First-principles data

Rh₂RuY₃ (space group P4/mmm); DFT-r2SCAN; hyperbolic bandwidth: 0.00 eV; mean ε2 over 800–2500 nm (interband only, no Drude term): 32
BiSnTi₆ (space group Pm3̄); DFT-r2SCAN; bulk modulus K: 108 GPa